Simulation summary

1. La2O3 (R-3): HSE12s calculated largest E_g near the Fermi energy 5.139 eV, calculated occupied-unoccupied gap 5.139 eV [observed: La2O3 (P-3m1): band gap = 5.4 eV]
2. CaTiF6 (calcium fluorotitanate) (#225), Cl substituting for F (Cl_F), 1/24 substitution: r²SCAN calculated largest E_g near the Fermi energy 3.737 eV, calculated occupied-unoccupied gap 3.737 eV
3. AgInS2 (silver indium disulfide) (#160): r²SCAN calculated largest E_g near the Fermi energy 0.956 eV, calculated occupied-unoccupied gap 0.956 eV [observed: AgInS2 (orthorhombic): band gap = 1.98 eV (bulk value)]
4. ordered Sc0.375In0.125Al0.5N (#6), neutral N vacancy (V_N) (site 2 of 8), cell size N_atoms = 48: HSE06 calculated largest E_g near the Fermi energy 1.382 eV, calculated occupied-unoccupied gap 0.955 eV, net spin magnetisation per cell 1 μ_B, highest spin moment of any atom 0.102 μ_B
5. ordered In1.5Ga0.5NAs (#8), neutral antisite In on the Ga sublattice (In_Ga), cell size N_atoms = 48: r2SCAN50 calculated largest E_g near the Fermi energy 1.355 eV, calculated occupied-unoccupied gap 1.355 eV
6. coloradoite (mercury(II) telluride), Sb substituting for Hg (Sb_Hg), 25% Sb doping: HSE06 calculated largest E_g near the Fermi energy 0.411 eV, calculated occupied-unoccupied gap 0.000 eV [observed: undoped HgTe (F-43m): band gap = 0.0 eV (300 K)]
7. ordered YSc0.5In0.5N2 (#25), Cd substituting for In (Cd_In), 1/4 substitution: HSE06 (remark: doubtful: the k-mesh, or the interpolation on it, may be too coarse) calculated largest E_g near the Fermi energy 1.594 eV, net spin magnetisation per cell 0.000 μ_B, highest spin moment of any atom 0.000 μ_B
8. ErAgW2O8 (C2/m), neutral O vacancy (site 1 of 5), 24-atom cell: r2SCAN0 (remark: doubtful) calculated largest E_g near the Fermi energy 2.982 eV
9. BaSi2-type barium digermanide, Sn substituting for Ge (Sn_Ge) (site 3 of 3), 1/32 substitution: PBEsol calculated largest E_g near the Fermi energy 0.376 eV, calculated occupied-unoccupied gap 0.376 eV [observed: undoped BaGe2 (orthorhombic, Pnma): band gap = 1.0 eV]
10. GeSc2Se4 (#160): HSE06 calculated largest E_g near the Fermi energy 0.410 eV, calculated occupied-unoccupied gap 0.410 eV
11. rhombohedral perovskite lanthanum orthochromite, Sr substituting for La (Sr_La), 1/8 substitution: PBEsol calculated largest E_g near the Fermi energy 1.248 eV, calculated occupied-unoccupied gap 0.000 eV [observed: undoped LaCrO3 (orthorhombic, Pnma): optical gap = 3.4 eV (optical measurement)]
12. C3Cl4Se2 (#11), neutral Cl vacancy (V_Cl) (site 3 of 3), cell size N_atoms = 36: rVV10 calculated largest E_g near the Fermi energy 0.865 eV, calculated occupied-unoccupied gap 0.865 eV
13. CaO4Tl2 (#63), Ba substituting for Ca (Ba_Ca), 1/6 substitution: PBE0 calculated largest E_g near the Fermi energy 1.673 eV, calculated occupied-unoccupied gap 1.673 eV
14. Ag2CdSe2SiTe2 (#5), Zn substituting for Ag (Zn_Ag), 25% Zn doping: HSE06 calculated largest E_g near the Fermi energy 0.808 eV, calculated occupied-unoccupied gap 0.000 eV
15. AgFRaS (#129), Cd substituting for Ag (Cd_Ag), 1/8 substitution: HSE06 calculated largest E_g near the Fermi energy 2.008 eV, calculated occupied-unoccupied gap 0.000 eV
16. H3LiO2 (#12), N substituting for O (N_O) (3-fold site), 1/16 substitution: HSE03 calculated largest E_g near the Fermi energy 4.984 eV, calculated occupied-unoccupied gap 0.246 eV, net spin magnetisation per cell 1 μ_B, highest spin moment of any atom 0.329 μ_B